Computed values

crystal, case, method, ¹¹B nuclear quadrupole coupling eQV_zz/h [MHz], asymmetry parameter η, Voronoi atomic spin population ρ [electrons], s-projected spin magnetization within the atom's PAW sphere [electrons], p-projected spin magnetization within the atom's PAW sphere [electrons]
cubic boron nitride, "N interstitial (N_i), charge +1, spin 1, about D2d symmetry, nucleus: B with 4 N at 1.54 to 1.57 Å, 3.6 Å from the atom with the most spin, mean of 8 alike", DFT-HSE06, -0.21, 0.04, 0.008, 0.001, 0.005